low-density a-InGaZnO4 (ρ = 5.53 g/cm³), Zn atom (bonded to 4 O and 1 H; to 4 O without the defect; 2.18 Å from the defect) at interstitial H (charge -1; as H on metal; nearest metals In at 1.9 Å, In at 2.0 Å, Zn at 2.2 Å, Ga at 3.2 Å and Zn at 3.3 Å) | r2SCAN meta-GGA (remark: such values missed their lab check; a learned potential made the glass; usually not the lowest form at this charge) | electric quadrupole interaction constant C_Q(⁶⁷Zn): -16.8 MHz | electric-field-gradient (EFG) asymmetry η: 0.81
W (Im-3m), free-standing [111] NW (diameter 0.86 nm), 10-atom repeat unit | PBEsol on rescaled r²SCAN geometries | N(EF): 1.02 states/(eV atom)
[NiCl3(OH)(H2O)]²⁻ dianion in the aqueous phase, distorted trigonal bipyramidal, triplet | B3LYP-D4/C-PCM with no outer waters (remark: a species may have a lower form) | shortest Ni–Cl bond distance: 2.371 Å | longest Ni–Cl bond length: 2.429 Å | Ni–OOH distance: 1.953 Å | Ni–O(water) bond distance: 2.284 Å
H-covered Si(111) (one H on each first-layer Si) after incorporating 1.7 HF units per nm² of surface, recoil ejection of SiHF2 from the surface, SiHF2 with 1 Si-Si bond to the surface given 4.473 eV of translational energy straight out along the normal, its Si starting 0.65 Å under the highest atom, single run in a 1.15 nm² cell at 0 K | r²SCAN molecular dynamics | kinetic energy of SiHF2 along the surface normal at t = 14.8 fs: 3.77 eV | kinetic energy of SiHF2 along the surface normal at t = 31.3 fs: 2.73 eV | kinetic energy of SiHF2 along the surface normal at t = 50.8 fs: 1.75 eV | kinetic energy of SiHF2 along the surface normal at t = 77.8 fs: 0.86 eV | kinetic energy of SiHF2 along the surface normal at t = 115.3 fs: 0.41 eV
a-In–Ga–Zn–O with cation ratio In:Ga:Zn = 2:2:1, O atom (bonded to 3 In and 1 Ga at 1.93 to 2.30 Å), no defects, quench #1 | HSE06 on r²SCAN geometries (remark: such values missed their lab check; a learned potential made the glass) | C_Q(¹⁷O): -3.33 MHz
gaseous Sn(OH)⁻, triplet, anion of: hydroxotin | ωB97X-D3(BJ) | Sn–O interatomic distance: 2.086 Å
monoclinic ZrO2 (P21/c), C on O's site next to a vacancy of O, charge 0, on the O site with 3 Zr at 2.05 to 2.16 Å and the O site with 4 Zr at 2.15 to 2.27 Å, atom: Zr with 5 O at 2.07 to 2.32 Å and 1 C at 2.09 Å, 2.1 Å from the defect | r²SCAN ΔSCF (remark: such values missed their lab check, which had only other elements) | binding-energy shift of the Zr 3d photoemission peak from its position in the defect-free material: -1.19 eV | Zr 3d initial-state CLS vs. defect-free bulk: -0.84 eV | core-hole screening component of the zirconium 3d XPS chemical shift vs. the defect-free crystal: -0.35 eV
unmodified anatase TiO2(101), ligand transfer O* + SOCl2 → O-SOCl* + Cl*, which hands Cl to a top Ti atom (originally bonded to 5 O), lateral cell area of 1.55 nm² | HSE06-D3(BJ)//r²SCAN+rVV10 (remark: not checked against measurements) | adsorption energy E_ads prior to reaction, with negative values for exothermic adsorption: -0.90 eV | reaction energy from the separated reactants to the product: -1.47 eV | ΔE_rxn (separated reactants → product, most favourable site found): -2.08 eV